compound  space group  system  method  remark  result
tantalum nitride (TaN)  P-62m, No. 189  dissolved Ge, rich limits set by the pure elements or spontaneous vacancies, ignoring other compounds  DFT-r2SCAN  this method missed its lab check; may not be converged with the cell's size; this route is in doubt  Q (V_Ta mechanism, equilibrium, Ta-rich, from the most stable site) 7.07 eV; activation energy for Ta-vacancy-mediated diffusion at equilibrium under N-rich conditions, referenced to the most stable site 4.37 eV
Ta2N  P-31m  dissolved Ge, rich limits set by the pure elements or spontaneous vacancies, ignoring other compounds  DFT-r2SCAN  this method missed its lab check  Q (V_Ta mechanism, equilibrium, Ta-rich, from the most stable site) 5.73 eV; activation energy for Ta-vacancy-mediated diffusion at equilibrium under N-rich conditions, referenced to the most stable site 3.73 eV
tantalum hemicarbide (Ta2C)  P-3m1, No. 164  dissolved Hf, rich limits set by the pure elements or spontaneous vacancies, ignoring other compounds  DFT-r2SCAN  this method missed its lab check  Q (V_Ta mechanism, equilibrium, Ta-rich, from the most stable site) 8.76 eV; activation energy for Ta-vacancy-mediated diffusion at equilibrium under C-rich conditions, referenced to the most stable site 7.66 eV